First-principles data

[HSE06-D3(BJ)//r²SCAN+rVV10] crystalline MgO (Fm-3m), etch reaction MgO(s) + 2 CF3COOH(g) → Mg(CF3COO)2(g) + H2O(g) (remark: only r2SCAN+rVV10 has a lab check's verdict): overall reaction energy per atom removed = 1.22 eV
[r²SCAN+rVV10] pristine Ti(0001) surface, etch step Cl2(g) → 2 Cl (each on 3 Ti) (Cl2 breaking its Cl-Cl bond), in-plane supercell area: 1.19 nm2 (remark: r2SCAN+rVV10's magnetism here may be an artefact): zero-point correction to the reaction energy (from the separated reactants to the product) = 0.03 eV
[HSE06 on r²SCAN+rVV10 geometries] T-phase (P42/nmc) HfO2 (001) film with 6 layers of metal ions and vacuum on both sides, (a, b, c) = (3.6, 3.6, 5.2) Å for indexing, bare slab in a (1 × 2) simulation cell (remark: not checked against measurements; it may have no barrier to the lower form; only metastable): surface energy (mean of both faces) = 1.33 J/m2, energy relative to the bulk monoclinic (P21/c) phase = 507.4 meV per cation, magnitude of the difference between its faces' vacuum levels = 0.00 eV
[r²SCAN+rVV10] a 3-atom Rh cluster on Al(111), lowest form found, including any reaction with the surface (remark: may include a change of the surface itself; it reacts with the surface, and a lower structure may well be missing): shortest Rh-Rh distance within the cluster = 2.91 Å, shortest distance to a surface Al atom = 2.31 Å, net Hirshfeld spin moment on the cluster = 0.0 μB, adhesion energy against the free cluster frozen in this shape (positive if bound) = 16.68 eV
[r²SCAN] silicon carbide (P6_3mc, no. 186), P_Si at the C-core 90° Shockley partial in the basal plane, 4H polytype, Burgers vector 1/3⟨1-100⟩, line along ⟨11-20⟩, glide plane (0001), core structure: glide set, with the double-period reconstruction, one defect per 12.3 Å of line: distance from P to its nearest atom (at the core, charge +1) = 1.77 Å, Löwdin charge of P (at the core, charge +1) = 1.32 e, distance of its best site from the core's centre (charge +1) = 3.2 Å, excess Voronoi volume of its best site in the clean core (charge +1) = -5.8 %
[transition-state theory on optB88-vdW//r²SCAN+rVV10] pristine W(110), reaction HfCp(OMe)3 → Hf(C5H5)(OMe)2* + OMe* (HfCp(OMe)3 = (cyclopentadienyl)trimethoxohafnium) at a full inhibitor layer of bis(dimethylamino)dimethylsilane (bound by SiMe2(NMe2)2 → SiC4H12N* + C2H6N*; 1.3 per nm²), supercell area 1.48 nm², p_gas = 10 Pa (remark: not checked against measurements; a spectator ligand has slipped on or left its metal; an unconfirmed saddle; the inhibitors move aside, over an unknown barrier; with estimated vibrations): log10 of the rate constant of the reaction from the adsorbed state in s⁻¹ (250 °C) = -13.5
[transition-state theory on ωB97M-V//r²SCAN+rVV10] OH-terminated a-SiO2 (4.1 groups/nm²) following O–H* + Ru(tmm)(CO)3(g) → O–Ru(CO)3(tmm·H)*, reaction Ru(CO)3(tmm·H)* + H2 → RuH(CO)3* + tmm·H2, supercell area 1.45 nm², p_gas = 10 Pa (remark: not checked against measurements; one patch of a glass that a learned potential made; the slab has a lower form): log10 of the net rate per site in s⁻¹, ignoring competing reactions (150 °C) = -10.3, log10 of the net rate per site in s⁻¹, ignoring competing reactions (250 °C) = -7.6, log10 of the net rate per site in s⁻¹, ignoring competing reactions (350 °C) = -5.8, log10 of the net rate per site in s⁻¹, ignoring competing reactions (450 °C) = -4.5
[r²SCAN+rVV10] a free-standing (001) film of 6 cation layers cut from polar orthorhombic (Pca21) Hf0.5Zr0.5O2, polar axis c, Hf and Zr in alternate planes, with 1 × (3 O replaced by 2 N) on each face per 26 Å² cell, faces named by its polarization as cut (remark: not checked against measurements; the film left that phase as it relaxed, and what it became depends on the search): effective coordination number in cation layer 1 (counted from the polarization's positive face) = 4.8, effective coordination number in cation layer 2 (counted from the polarization's positive face) = 5.8, effective coordination number in cation layer 3 (counted from the polarization's positive face) = 6.7, effective coordination number in cation layer 4 (counted from the polarization's positive face) = 6.7, effective coordination number in cation layer 5 (counted from the polarization's positive face) = 5.8, effective coordination number in cation layer 6 (counted from the polarization's positive face) = 4.8
[r²SCAN on r²SCAN+rVV10 geometries] unsupported ultrathin film of alpha-phase Ga2O3 (corundum, R-3c) consisting of 3 cation layers parallel to (01-12), orientation given in the axes of a 5.0 × 5.0 × 13.4 Å cell, both faces clean (remark: not checked against measurements): surface energy (mean of both faces) = 1.67 J/m2, energy relative to the bulk β (C2/m) phase = 949.8 meV per cation, energy of the crystal that it was cut from relative to the bulk β (C2/m) phase = 28.6 meV per cation, magnitude of the difference between its faces' vacuum levels = 1.40 eV
[ωB97M-V//ωB97X-D3(BJ)] gas-phase dissociation GeCl3(acac)⁺ (rearranged) → GeCl3⁺ + acac, acac: acetylacetonato (remark: not checked against measurements): dissociation energy at 0 K = 2.54 eV
[r²SCAN+rVV10] Cu_5/1T-SnS2 (monolayer), lowest-energy structure found, unreacted with the surface (remark: this method missed its lab check; a much lower form may have been missed; rests on an intact structure that is metastable against reacting with the surface): energy to split into adsorbed clusters of 3 and 2 atoms = 0.66 eV
[r²SCAN] rhodium (Fm-3m, no. 225), phosphorus at an interstitial site, PH3/H2 atmosphere at 1 bar per gas, in the absence of compound formation (remark: not checked against measurements): log10 of the solubility in P atoms per host atom (100 °C) = -8.8, log10 of the solubility in P atoms per host atom (400 °C) = -4.7, log10 of the solubility in P atoms per host atom (800 °C) = -2.7
[r²SCAN+rVV10] polar orthorhombic (Pca21) ZrO2 with Ga on 6.25% of the cation sites and Nb on 6.25% of the cation sites, stress-free, one quasi-random Zr28Ga2Nb2O64 cell: effective coordination number of Ga = 5.5, mean bond length of Ga = 2.014 Å, effective coordination number of Zr = 6.6, mean bond length of Zr = 2.139 Å, effective coordination number of Nb = 6.3, mean bond length of Nb = 2.033 Å
[ωB97M-V//ωB97X-D3(BJ)] gaseous BCl3(PMe3), name: trichloro(trimethylphosphine)boron: change in the cation's energy on relaxing from the neutral's geometry (the cation is in loosely held pieces) = -0.85 eV
[PBEsol + Boltzmann transport with a constant mean free path] AgBi6S9 (C2/m, no. 12), r²SCAN geometry, b < a < c setting (remark: the same calculation in r2SCAN missed its lab check; without dispersion, so weakly bound layers or chains may lie too far apart; a component's sign depends on the scattering that is assumed; so anisotropic that a polycrystal's value can lie far from the mean; numerically unsure, as it hardly conducts in one direction): ordinary weak-field Hall coefficient at 295 K (negative if electron-like) (averaged over directions) = -109 ×10⁻¹⁰ m³/C
[PBEsol] cobalt (P6_3/mmc, no. 194), [2-1-10] tensile test under a steady hydrostatic tensile preload of 2 GPa, otherwise free to deform, stress and strain zeroed after preloading: distance between the Co-Co neighbours that the load stretches most (at 8.4% tensile strain) = 2.670 Å, distance between the Co-Co neighbours that the load stretches most (at 10% tensile strain) = 2.711 Å